Simulation summary

compound & space group & case & theory & remark & computed band gap [eV] & experiment \\
\hline
ordered CsRbTe$_{0.25}$Se$_{0.75}$ & I4mm & - & HSE06 & - & 2.63 & - \\
N$_{2}$SSbTi$_{4}$ & P$\bar{6}$m2 & (11$\bar{2}$0) facet, 4.8 Å film & r2SCAN+D3(BJ) & - & 0.00 & - \\
Co$_{8}$PtRh$_{2}$ & C2/m & - & HSE06 & - & 0.00 & - \\
ClF$_{2}$IK$_{2}$ & I4mm & - & HSE12s & - & 2.79 & - \\
NbVSb4 & Cm & - & PBEsol+DMFT & - & 0.00 & - \\
Ag$_{3}$Pt & I4/mmm & (100) facet, 4.0 Å film & HSE12s+SOC & - & 0.00 & - \\
Ca2LaYGa4SiGe3 & Cm & - & HSE06 & - & 0.00 & - \\
YGa3As4 & Pmm2 & - & r²SCAN & - & 0.71 & - \\
GaHgNaO$_{4}$Zn & I$\bar{4}$ & - & r2SCAN0 & - & 3.00 & - \\
Au$_{4}$Lu & I4/m & (101) facet, 10.5 Å film & LDA & - & 0.00 & - \\
Nb$_{3}$Ni & Pm$\bar{3}$n & - & PBEsol & - & 0.00 & - \\
BaIrP$_{2}$Rh & I$\bar{4}$m2 & - & HSE06 & - & 0.00 & - \\
Bi$_{2}$CaZn$_{2}$ & P$\bar{3}$m1 & (11$\bar{2}$0) facet, 9.1 Å film & vdW-DF3-opt2 & - & 0.42 & - \\
Nb4W3Mo4 & C2/m & (110) surface, 13.3 Å film & HSE06 & - & 0.00 & - \\
Cu$_{2}$GeSSe$_{2}$ & Cmc2$_{1}$ & (100) facet, 5.8 Å film & HSEsol+SOC & - & 1.83 & - \\
Be$_{2}$P$_{2}$Ra & I4/mmm & (100) facet, 7.5 Å film & BEEF-vdW & - & 0.35 & - \\
Pd$_{8}$PtSn$_{2}$ & Immm & - & HSE06 & - & 0.00 & - \\
CoPS & Pca21 & - & HSE12s & - & 2.31 & CoPS (pyrite-type derivative, tetragonal): band gap 0.4 eV (298 K) \\
CaIrP & - & (100)-oriented slab, about 8 Å thick (on the ordered crystal's own axes), with Ba for the outermost Ca & HSE06 & - & 0.00 & - \\
N$_{4}$W$_{3}$Zr$_{3}$ & C2 & (100) facet, 11.8 Å film & HSE12s & - & 0.00 & - \\
Ni2AuIn & P6mm & (10-10) surface, 10.2 Å film & r²SCAN & - & 0.00 & - \\
Ga$_{2}$Y$_{3}$Zn & P4/mmm & (110) facet, 7.4 Å film & HSE12s & - & 0.00 & - \\
ZrIn2 & I41/amd & (001) surface, 6.8 Å film & HSE06 & - & 0.00 & - \\
CuMgNiY & F$\bar{4}$3m & (110) facet, 6.9 Å film & r²SCAN & - & 0.00 & - \\
AgS$_{6}$V$_{3}$ & R$\bar{3}$ & (11$\bar{2}$0) facet, 5.5 Å film & HSE06 & doubtful & 0.42 & - \\
Ag$_{2}$MgS$_{4}$Si & Fmm2 & - & B1WC & - & 2.57 & - \\
AlCuNiZr & P$\bar{6}$m2 & (11$\bar{2}$0) facet, 8.3 Å film & optPBE-vdW & - & 0.00 & - \\
GeMg$_{2}$O$_{8}$Si$_{2}$ & C2/m & - & HSE06 & - & 5.26 & - \\
HfP$_{2}$Sc$_{2}$ & P4/mbm & (101) facet, 12.7 Å film & HSE06 & - & 0.00 & - \\
Ga$_{3}$Ti$_{2}$ & P4/m & (110) facet, 4.4 Å film & r2SCAN+SOC & - & 0.00 & - \\
Ca$_{2}$LaN$_{2}$ & R$\bar{3}$m & (11$\bar{2}$0) facet, 3.7 Å film & HSE06 & - & 0.00 & - \\
Al$_{2}$Au$_{5}$Zn$_{2}$ & C2/m & (001) facet, 15.5 Å film & HSE06 & - & 0.00 & - \\